{"compound": "InIrCl6", "space_group": "C2", "method": "r²SCAN+rVV10", "hole density of states mass [m_e]": 6.0, "effective density of valence states at 300 K [per cm³]": 3.7e+20, "distance to the next valence band [eV]": 0.10}
{"compound": "C20H20N6NiO10", "space_group": "P-1", "method": "r²SCAN+rVV10", "calculated least direct gap [eV]": 1.32}
{"compound": "triclinic K2H7P3O9", "space_group": "#2", "method": "r²SCAN", "shear modulus [GPa]": 8.6, "Young's modulus [GPa]": 22.4, "Poisson ratio": 0.30, "density [g/cm³]": 2.04, "hydrostatic bulk modulus [GPa]": 17.1, "universal anisotropy index": 1.5, "measured": "density = 2 g/cm³ (triclinic, single crystal)"}
{"compound": "monoclinic CuMn5P4O16", "space_group": "#4", "method": "r²SCAN+U", "largest spin moment within a sphere [μB]": 4.23, "mean spin splitting in the top 1 eV of filled states [eV]": 0.006, "mean spin splitting in the bottom 1 eV of empty states [eV]": 0.00, "best other order less best altermagnet [meV per magnetic atom]": -0.2}
{"compound": "trigonal IrRhLaO6", "space_group": "#163", "method": "r²SCAN", "magnetic moment [μB/atom]": 0.00}
{"compound": "trigonal Ti6KS8", "space_group": "#147", "method": "r²SCAN", "permittivity at 633 nm (ε1)": -0.33, "permittivity at 633 nm (ε2)": 9.5}
{"compound": "BaPbF6", "space_group": "R-3", "method": "r²SCAN shifted to the HSE06 gap", "onset of direct absorption at 1 per μm [eV]": 5.52, "calculated onset above band gap [eV]": 0.16, "onset of direct absorption at 10 per μm [eV]": 6.01, "direct absorption at 589 nm [per μm]": 0.00, "efficiency of an ideal solar cell 0.5 μm thick by direct absorption [%]": 0.0}
{"compound": "rhombohedral IrSr3NaO6", "space_group": "#167", "method": "r²SCAN", "field gradient Vzz (Na) [×10²¹ V/m²]": -1.61, "field gradient's asymmetry (Na)": 0.21, "quadrupole coupling size (Na) [MHz]": 4.05, "highest NQR line (Na) [MHz]": 2.04, "field gradient Vzz (Sr) [×10²¹ V/m²]": -6.51, "field gradient's asymmetry (Sr)": 0.43}